gaseous WCl(NH2)⁺ (quartet, cation of: amidochlorotungsten) was studied in ωB97X-D3(BJ), where its W–Cl distance equals 2.188 Å, its W–N distance equals 1.869 Å and its Cl–W–N angle equals 131 degrees. Within optB88-vdW//rev-vdW-DF2, the dissociation of adsorbed Ti(NH)Cl2 into adsorbed TiNCl2 and H on the N/Ti-terminated TiN(100) surface (remark: this method puts whole depositions too far uphill) is found to have a ΔrE for separately adsorbed species of 0.62 eV.